Computed values

A vacant Hf site in hafnium(IV) oxide (HfO2) (Pca2_1) (total magnetic moment 1 μB for q = -3 and 0 μB for q = -4, metastable configuration at q = -4) was studied in DD-r²SCAN + one-dimensional multiphonon theory with HSE06 coupling (remark: one charge is never the lowest (negative U); from an extrapolated curve; other routes probably dominate; such values missed their lab check badly, and real capture can be far faster), where its direct multiphonon capture cross-section at 300 K (hole capture at charge -4) equals 2.2e-16 cm².